Computed values

hafnium zirconium boride HfZr2B2 (space group C2/m, no. 12) by vdW-DF3-opt1 -> theoretical energy gap 0.00 eV
NbMoS3Se (space group P3m1), +1.5% uniaxial strain along [11-20] by HSEsol -> theoretical energy gap 0.00 eV
intermetallic LaCuGa6 (space group P4/mmm, no. 123), using the LaAgGa6 cell parameters by HSE03 -> theoretical energy gap 0.00 eV
Cs3ClBr2 (space group Immm) by DFT (PBEsol) -> theoretical energy gap 4.40 eV
W, ε_[111] = -0.5%, uniaxial by hybrid DFT (HSE06) -> theoretical energy gap 0.00 eV; vs experiment: unstrained W (Im-3m): band gap = 0 eV (a metal, no gap)
intermetallic Zr3Ga (space group Pmmn, no. 59) by DFT (PBEsol) -> theoretical energy gap 0.00 eV
intermetallic LaRh2Zn3 (space group P6/mmm, no. 191), ε = +2% along [1-100], all other strain components zero by HISS -> theoretical energy gap 0.00 eV
Ti2Hf2SSe7 (space group P3m1, no. 156), (0001) biaxial strain, ε∥ = +2%, ε⊥ = 0 by r²SCAN+D3(BJ) -> theoretical energy gap 0.21 eV
NiPtF6 (space group R-3) by hybrid DFT (HSE06) -> theoretical energy gap 4.43 eV
W3TiN4 (space group Pm) by r²SCAN+SOC -> theoretical energy gap 0.00 eV
Cs2GeP2 (space group Ibam, no. 72), -3.6% equibiaxial strain in (100) by hybrid DFT (HSE06) -> theoretical energy gap 1.91 eV
intermetallic ZrRhCoAl (space group F-43m, no. 216) by vdW-DF2 (remark: not the ground state) -> theoretical energy gap 0.00 eV